* CuAg2Sn (C2/m): r²SCAN density of states within about 0.4 eV of the Fermi level 0.296 states/eV per atom, highest zone-centre vibration of the computed cell 174.5 cm⁻¹
* Zn3Pb2SiP6 (C2): GGA-PBEsol density of states within about 0.4 eV of the Fermi level 0.084 states/eV per atom
* LaIn2Al2 (I4/mmm): r²SCAN density of states within about 0.4 eV of the Fermi level 0.471 states/eV per atom, highest zone-centre vibration of the computed cell 248.0 cm⁻¹
* YMgPt2Sb2 (P-4m2): TM density of states within about 0.4 eV of the Fermi level 0.325 states/eV per atom, energy of mixing from MgPtSb and YPtSb in the F-43m structure 36.35 meV/atom